{"formula": "Zr4TeSe3", "sg": "I4mm", "xc": "GGA-PBEsol", "density of states N(E) averaged over approximately EF ± 0.4 eV [states/eV per atom]": 0.569, "maximum phonon frequency at Γ (simulation cell) [1/cm]": 234.7, "mixing enthalpy with respect to P4/nmm ZrSe and P4/nmm ZrTe [meV per atom]": 18.74}
{"formula": "tetragonal NbTaZr", "sg": "I4mm", "case": "lattice fixed to that of TiTaNb", "xc": "AM05", "density of states N(E) averaged over approximately EF ± 0.2 eV [states/eV per atom]": 1.465, "average Fermi velocity [10⁵ m/s]": 3.801}